DFT results

Q: What does DFT-HSE06 give for Ti2In2O7 [C2/m, No. 12]?
A: The cell volume per atom is 13.7 Å³/atom.

Q: What does AM05 give for ordered RhIn0.25Al0.75 [P4/mmm, No. 123]?
A: The theoretical band gap is 0.00 eV.

Q: What does DFT-PBEsol give for Nb2TaC [Cmmm, No. 65]?
A: The mass per unit volume is 10.57 g/cm3, the average nearest-neighbor distance is 2.159 Å, the cell parameter a is 4.589 Å, the unit cell dimension b is 8.752 Å, the lattice constant c is 2.963 Å and the mean Nb-site bond distance (CN = 2) is 2.113 Å.

Task: estimate the r2SCAN+rVV10 result for GeClI [Pnma, No. 62].
Answer: average electron effective mass 0.43 m0

Q: What does DFT-r2SCAN give for Y3NiLiCuAl3 [P-62c] (+0.8% biaxial strain in the (0001) plane)?
A: The average DOS within approximately ±0.4 eV of the Fermi level is 0.727 states/eV per atom, the ΔE vs. the undeformed cell is 0.845 meV per atom and the average in-plane stress (tensile positive) is 0.878 GPa.

Q: What does MS0 give for VHf4CN4 [I4mm, No. 107] (remark: doubtful: the cell isn't fully relaxed)?
A: The E_form is -1.47 eV/atom.

Q: What does DFT-r2SCAN give for Ti6C3N2 [C2/m, No. 12]?
A: The E_form is -1.42 eV/atom.

Q: What does DFT-HSE06 give for RhPt2Fe [I-4m2, No. 119]?
A: The average DOS within approximately ±0.2 eV of the Fermi level is 0.440 states/eV per atom, the electron spin polarization in an energy window around EF is -21.23 % and the maximum atom-resolved spin moment is 3.608 Bohr magnetons.

Q: What does DFT-PBEsol give for Al2InB2As5 [P1, No. 1] (P1 order with 63% unlike pairs)?
A: The cell volume per atom is 19.6 Å³/atom.

Task: estimate the MVS result for Pd6FeMg [P4/mmm, No. 123] (-2% biaxial strain in the (001) plane).
Answer: magnetic moment per atom 0.55 μB/atom

Task: estimate the DFT-r2SCAN result for FeYC2 [Amm2, No. 38].
Answer: theoretical band gap 0.00 eV

Task: estimate the DFT (LDA) result for CuNi2Ru3 [P3m1, No. 156] (remark: doubtful: it includes the strain energy of another functional's geometry).
Answer: E_form 0.16 eV/atom